| formula | case | method | remark | result |
|---|---|---|---|---|
| chd adsorbed on Rh(111) precovered with 1.9 (MeCp) per nm² | 1.57 nm² cell, chd: 1,3-cyclohexadiene | optB88-vdW//rev-vdW-DF2 | the same calculation in rev-vdW-DF2 missed its lab check on clean surfaces | E_ads (negative if bound) -2.12 eV |
| Si₃H₈/IrSi(011) (b < a < c setting, Si-terminated) with 7.6 Cl/nm² preadsorbed | A = 1.57 nm² | r²SCAN+rVV10//rev-vdW-DF2 | the same calculation in rev-vdW-DF2 missed its lab check on clean surfaces | E_ads (negative if bound) -0.35 eV |
| SiMe3F adsorbed on bare monoclinic ZrO2(-111) | not dissociated, surface concentration 0.75E14 cm-2 | rev-vdW-DF2//r²SCAN+rVV10 | not checked against measurements; at best metastable, as a reacted form is lower in r2SCAN+rVV10 | adsorption energy E_ads (negative = exothermic) -0.86 eV |
| WOF4 adsorbed on Si-terminated tetragonal WSi2(112) precovered with 14.5 Si per nm² | 1.24 nm² cell | rev-vdW-DF2 | this method missed its lab check on clean surfaces; an adsorbed state may be short-lived; the search may have missed a lower arrangement of the layer | E_ads (negative if bound) -0.68 eV; ΔE_ads relative to the clean surface (positive = weaker adsorption) -0.13 eV |